DFT results

- BaFeCoP2(100) slab [I-4m2, No. 119], 5.6 Å thick film: PBEsol E_surf 1.65 J m⁻²
- In4Se3S, neutral In vacancy (site 3 of 8) in a sheet, 32-atom cell: r²SCAN+rVV10 (remark: doubtful) work function φ 5.83 eV
- YFeF6 [C2/m, No. 12], 2D form, N = 2 layers: r2SCAN EA 6.38 eV
- Ca3ZnO4 [Pmn21, No. 31], neutral vacant O site (site 2 of 3), 32-atom simulation cell, with respect to the elemental phases: HSE06 formation enthalpy 5.29 eV
- SrAl4O7 [C2/c], Na substituting for Sr, 1 in 4: N12 calculated widest band gap in the vicinity of the Fermi level 3.965 eV, calculated HOMO-LUMO energy gap ΔE_HL 0.577 eV; vs experimental value: SrAl4O7 (C2/c): optical gap = 5.11 eV (powder, doped with 15% Dy3+, combustion synthesis, UV absorption)
- In5Ga3Se8 [Pm, No. 6], substitutional I on the Se site (site 8 of 8), 1 out of 16: rVV10 calculated HOMO-LUMO energy gap ΔE_HL 0.000 eV
- Sc4Pd2NiZn [R-3m], (11-20) surface, 6.9 Å film: HSE06 work function φ 3.53 eV
- NiF3, (11-20) film, about 10 Å thick: HSE06 net magnetic moment μ 0.25 Bohr magnetons per atom